Relaxed structures from a DFT study of these cases, among others:
- the reaction 1/2 I2(g) → I(surface) on initially bare NiAl(110), after adsorbing 1.1 I per nm²
- the reaction I(g) → I(surface) on initially bare NiAl(110), after adsorbing 1.1 I per nm²
- the reaction HI(g) → I(surface) + 1/2 H2(g) on initially bare NiAl(110), after adsorbing 1.1 I per nm²
- the removal of one surface atom as Ni(g) on initially bare NiAl(110), after adsorbing 1.1 I per nm²
- the removal of one surface atom as Ni(g) on bare NiAl(110)
- the reaction 1/2 I2(g) → I(surface) on initially bare NiAl(110), after adsorbing 4.3 I per nm²
- the reaction I(g) → I(surface) on initially bare NiAl(110), after adsorbing 4.3 I per nm²
- the reaction HI(g) → I(surface) + 1/2 H2(g) on initially bare NiAl(110), after adsorbing 4.3 I per nm²

They can include metastable forms and reference structures, such as a clean host or a free molecule. Learned potentials proposed many of the starting structures, and made any amorphous part.

The surface at one coverage (Al32INi32), relaxed in r2SCAN+rVV10 with the first 32 atoms held:
65
Lattice="11.4299 0 0 -5.7149 8.0822 0 0 0 26" pbc="T T F"
Al 1.429 0 2
Al 4.286 0 2
Al 7.144 0 2
Al 10.001 0 2
Ni 0 2.021 2
Ni 2.857 2.021 2
Ni 5.715 2.021 2
Ni 8.572 2.021 2
Al -1.429 4.041 2
Al 1.429 4.041 2
Al 4.286 4.041 2
Al 7.144 4.041 2
Ni -2.857 6.062 2
Ni 0 6.062 2
Ni 2.857 6.062 2
Ni 5.715 6.062 2
Ni 0 0 4.021
Ni 2.857 0 4.021
Ni 5.715 0 4.021
Ni 8.572 0 4.021
Al -1.429 2.021 4.021
Al 1.429 2.021 4.021
Al 4.286 2.021 4.021
Al 7.144 2.021 4.021
Ni -2.857 4.041 4.021
Ni 0 4.041 4.021
Ni 2.858 4.041 4.021
Ni 5.715 4.041 4.021
Al -4.286 6.062 4.021
Al -1.429 6.062 4.021
Al 1.429 6.062 4.021
Al 4.286 6.062 4.021
Al 1.429 0.005 6.027
Al 4.286 0 6.024
Al 10.001 0 6.024
Ni 0.006 2.016 6.007
Ni 2.852 2.016 6.007
Ni 5.715 2.033 6.036
Ni 8.572 2.033 6.036
Al 1.429 4.041 6.032
Al 7.144 4.041 6.037
Ni -2.858 6.049 6.036
Ni 5.715 6.049 6.036
Ni 0.006 6.067 6.007
Ni 2.852 6.067 6.008
Al 1.429 8.077 6.027
Al -1.426 4.041 6.051
Al 4.284 4.041 6.051
Ni 2.865 0.003 7.935
Ni 11.422 0.003 7.935
Ni 0.024 4.041 7.943
Ni 2.834 4.041 7.943
Ni -0.008 8.079 7.935
Ni 2.866 8.079 7.935
Ni -2.846 4.041 7.984
Ni 5.703 4.041 7.984
Al 7.144 1.943 8.087
Al -1.4 2.011 8.113
Al 1.429 2.016 8.143
Al 4.257 2.011 8.113
Al -4.286 6.139 8.086
Al -1.4 6.071 8.113
Al 1.429 6.067 8.143
Al 4.258 6.071 8.113
I 7.144 4.04 10.196

The surface at one coverage (Al32I4Ni32), relaxed in r2SCAN+rVV10 with the first 32 atoms held:
68
Lattice="11.4299 0 0 -5.7149 8.0822 0 0 0 26" pbc="T T F"
Al 1.429 0 2
Al 4.286 0 2
Al 7.144 0 2
Al 10.001 0 2
Ni 0 2.021 2
Ni 2.857 2.021 2
Ni 5.715 2.021 2
Ni 8.572 2.021 2
Al -1.429 4.041 2
Al 1.429 4.041 2
Al 4.286 4.041 2
Al 7.144 4.041 2
Ni -2.857 6.062 2
Ni 0 6.062 2
Ni 2.857 6.062 2
Ni 5.715 6.062 2
Ni 0 0 4.021
Ni 2.857 0 4.021
Ni 5.715 0 4.021
Ni 8.572 0 4.021
Al -1.429 2.021 4.021
Al 1.429 2.021 4.021
Al 4.286 2.021 4.021
Al 7.144 2.021 4.021
Ni -2.857 4.041 4.021
Ni 0 4.041 4.021
Ni 2.858 4.041 4.021
Ni 5.715 4.041 4.021
Al -4.286 6.062 4.021
Al -1.429 6.062 4.021
Al 1.429 6.062 4.021
Al 4.286 6.062 4.021
Al 1.429 0 6.02
Al 7.144 0 6.02
Ni 0 2.02 6.045
Ni 2.858 2.02 6.046
Ni 5.715 2.02 6.046
Ni 8.573 2.02 6.045
Al -1.429 4.04 6.02
Al 1.429 4.043 6.034
Al 4.286 4.04 6.02
Al 7.143 4.043 6.034
Ni -2.858 6.061 6.038
Ni 0 6.061 6.038
Ni 2.857 6.061 6.038
Ni 5.715 6.061 6.038
Al -1.429 8.079 6.034
Al 4.286 8.079 6.034
Al 4.286 1.961 8.032
Al 10.001 1.962 8.032
Al 1.429 2.076 8.031
Al 7.144 2.076 8.031
Ni -2.852 4.052 7.994
Ni -0.006 4.052 7.994
Ni 2.863 4.052 7.995
Ni 5.709 4.052 7.995
Al 1.429 6.013 8.039
Al 7.143 6.013 8.039
Al -1.429 6.108 8.037
Al 4.286 6.109 8.037
Ni -2.863 8.07 7.993
Ni 0.006 8.07 7.993
Ni 2.852 8.07 7.993
Ni 5.72 8.07 7.993
I 1.43 0.205 10.22
I 7.143 0.204 10.22
I -1.429 3.824 10.221
I 4.286 3.817 10.221

The surface at one coverage (Al32I8Ni32), relaxed in r2SCAN+rVV10 with the first 32 atoms held:
72
Lattice="11.4299 0 0 -5.7149 8.0822 0 0 0 26" pbc="T T F"
Al 1.429 0 2
Al 4.286 0 2
Al 7.144 0 2
Al 10.001 0 2
Ni 0 2.021 2
Ni 2.857 2.021 2
Ni 5.715 2.021 2
Ni 8.572 2.021 2
Al -1.429 4.041 2
Al 1.429 4.041 2
Al 4.286 4.041 2
Al 7.144 4.041 2
Ni -2.857 6.062 2
Ni 0 6.062 2
Ni 2.857 6.062 2
Ni 5.715 6.062 2
Ni 0 0 4.021
Ni 2.857 0 4.021
Ni 5.715 0 4.021
Ni 8.572 0 4.021
Al -1.429 2.021 4.021
Al 1.429 2.021 4.021
Al 4.286 2.021 4.021
Al 7.144 2.021 4.021
Ni -2.857 4.041 4.021
Ni 0 4.041 4.021
Ni 2.858 4.041 4.021
Ni 5.715 4.041 4.021
Al -4.286 6.062 4.021
Al -1.429 6.062 4.021
Al 1.429 6.062 4.021
Al 4.286 6.062 4.021
Al 1.448 0.002 6.027
Al 7.125 0.002 6.027
Al 10.001 0.024 6.001
Ni -0.018 2.014 6.028
Ni 8.59 2.014 6.028
Al 1.416 4.021 6.008
Al 4.286 4.013 5.988
Al 7.156 4.021 6.008
Ni -2.85 6.048 6.033
Ni -0.008 6.048 6.033
Ni 2.872 6.047 6.018
Ni 5.7 6.047 6.018
Ni 2.846 2.024 6.096
Ni 5.727 2.024 6.096
Al -1.429 4.002 6.063
Al -1.429 8.08 6.076
Ni 2.868 4.074 7.919
Ni 5.705 4.074 7.919
Ni 2.836 8.023 7.896
Ni 5.736 8.023 7.896
Ni -2.903 4.166 7.963
Ni 0.046 4.166 7.963
Al -1.429 6.081 8.037
Al 1.443 6.073 8.004
Al 4.286 6.051 8.022
Al 7.129 6.073 8.004
Ni 2.835 0.01 8.092
Ni 5.737 0.01 8.092
Al 1.326 2.011 8.065
Al 4.286 1.976 8.072
Al 7.247 2.011 8.066
I 4.286 8.002 10.013
I 4.286 3.814 10.143
I 0.481 3.32 10.296
I 8.092 3.32 10.296
I -3.436 7.704 10.66
I 0.579 7.705 10.661
Al -1.429 7.543 12.335
I -1.428 5.343 13.498
I 4.285 1.524 13.737

The surface at one coverage (Al32I12Ni32, net moment 1.7 μB), relaxed in r2SCAN+rVV10 with the first 32 atoms held:
76
Lattice="11.4299 0 0 -5.7149 8.0822 0 0 0 26" pbc="T T F"
Al 1.429 0 2
Al 4.286 0 2
Al 7.144 0 2
Al 10.001 0 2
Ni 0 2.021 2
Ni 2.857 2.021 2
Ni 5.715 2.021 2
Ni 8.572 2.021 2
Al -1.429 4.041 2
Al 1.429 4.041 2
Al 4.286 4.041 2
Al 7.144 4.041 2
Ni -2.857 6.062 2
Ni 0 6.062 2
Ni 2.857 6.062 2
Ni 5.715 6.062 2
Ni 0 0 4.021
Ni 2.857 0 4.021
Ni 5.715 0 4.021
Ni 8.572 0 4.021
Al -1.429 2.021 4.021
Al 1.429 2.021 4.021
Al 4.286 2.021 4.021
Al 7.144 2.021 4.021
Ni -2.857 4.041 4.021
Ni 0 4.041 4.021
Ni 2.858 4.041 4.021
Ni 5.715 4.041 4.021
Al -4.286 6.062 4.021
Al -1.429 6.062 4.021
Al 1.429 6.062 4.021
Al 4.286 6.062 4.021
Al 1.418 0.017 5.994
Ni 2.903 2.006 6.024
Ni 5.724 2.05 6.001
Ni 8.547 2.003 5.987
Ni -0.028 2.055 6.007
Al 1.448 4.036 5.999
Al 4.267 4.064 6.011
Ni -0.012 6.027 5.994
Ni -2.847 6.104 6.007
Al 4.309 8.069 5.982
Al 7.1 0.032 6.068
Al 7.18 4.018 6.093
Al -1.483 4.09 6.101
Ni 5.733 6.05 6.076
Ni 2.845 6.081 6.065
Al -1.378 8.048 6.121
Ni 8.677 0.007 7.858
Ni 2.747 0.066 7.926
Ni 0.092 3.954 7.919
Ni 5.608 4.067 7.899
Ni -0.004 0.039 7.968
Al 1.435 2.025 7.961
Al 4.338 2.022 8.017
Al 9.95 2.03 7.95
Ni 2.84 4.033 8.018
Al -4.214 6.077 8.005
Al 1.358 6.054 7.967
Al 4.286 6.082 8.145
I 1.493 7.951 9.889
I 6.752 4.408 10.144
I -1.012 4.292 10.214
I 3.661 0.419 10.296
I 11.277 0.142 10.464
I 2.838 4.29 10.564
Ni 4.681 5.927 10.797
Ni 3.292 2.286 12.118
Al 3.201 7.069 12.236
Al -1.06 3.393 12.709
I 8.564 1.54 13.036
I 1.071 2.259 13.541
I 5.208 6.041 13.52
I 1.128 6.323 13.456
I -2.348 5.166 13.915
I 4.81 1.867 13.969

The surface at one coverage (Al32I12Ni32, net moment 2.3 μB), relaxed in r2SCAN+rVV10 with the first 32 atoms held:
76
Lattice="11.4299 0 0 -5.7149 8.0822 0 0 0 26" pbc="T T F"
Al 1.429 0 2
Al 4.286 0 2
Al 7.144 0 2
Al 10.001 0 2
Ni 0 2.021 2
Ni 2.857 2.021 2
Ni 5.715 2.021 2
Ni 8.572 2.021 2
Al -1.429 4.041 2
Al 1.429 4.041 2
Al 4.286 4.041 2
Al 7.144 4.041 2
Ni -2.857 6.062 2
Ni 0 6.062 2
Ni 2.857 6.062 2
Ni 5.715 6.062 2
Ni 0 0 4.021
Ni 2.857 0 4.021
Ni 5.715 0 4.021
Ni 8.572 0 4.021
Al -1.429 2.021 4.021
Al 1.429 2.021 4.021
Al 4.286 2.021 4.021
Al 7.144 2.021 4.021
Ni -2.857 4.041 4.021
Ni 0 4.041 4.021
Ni 2.858 4.041 4.021
Ni 5.715 4.041 4.021
Al -4.286 6.062 4.021
Al -1.429 6.062 4.021
Al 1.429 6.062 4.021
Al 4.286 6.062 4.021
Al 1.408 0.021 5.999
Ni 2.913 2.005 6.028
Ni 8.548 1.993 5.996
Ni -0.045 2.054 6.021
Ni 5.73 2.054 6.003
Al 1.449 4.031 5.992
Al 4.278 4.06 6.004
Ni -0.017 6.033 6.007
Ni 5.763 6.044 6.026
Ni -2.853 6.097 6.011
Ni 2.821 6.086 6.014
Al 4.304 8.072 5.995
Al 7.095 0.038 6.11
Al 7.189 4.01 6.127
Al -1.479 4.085 6.101
Al -1.385 8.048 6.103
Ni 2.738 0.041 7.907
Ni 0.117 3.992 7.909
Ni 5.6 4.099 7.935
Ni 2.975 8.032 7.912
Ni -0.011 0.029 8.018
Al 1.436 2.023 7.953
Al 4.353 2.031 7.998
Al 9.935 2.015 7.96
Ni 2.85 4.036 8.012
Al -4.253 6.073 8.022
Al 1.395 6.061 7.977
Al 4.289 6.067 7.96
I 4.018 0.238 10.102
I -1.286 4.007 10.073
I 1.946 7.821 10.199
I 6.473 4.511 10.301
I 0.194 0.354 10.537
I 2.612 4.03 10.521
Ni 2.785 1.758 11.816
Ni 4.434 4.919 12.227
Al 3.975 7.32 12.202
Al -0.934 3.407 12.68
I 4.843 2.45 13.234
I 8.732 1.605 13.281
I 1.126 2.32 13.746
I -1.638 5.554 13.712
I 2.305 5.924 13.677
I 5.994 6.456 13.711
